Crystal & Space group & System & Method & Formation energy E_f [eV] \\
\hline
Ti4ON3 & Pm-3m & V(Ti)^0 defect, Ti-rich chemical potentials & r2SCAN & 1.37 \\
ZrPdAl & Amm2 & neutral Al vacancy, Al-rich & PBEsol & 2.77 \\
MnTiO3 (manganese metatitanate) & R3c & V(O)^0 defect, O-rich chemical potentials & r2SCAN+U & 5.94 \\
SrGa2Te4 & Cccm & V(Ga)^0 defect, Ga-rich chemical potentials & r2SCAN+rVV10 & 3.09 \\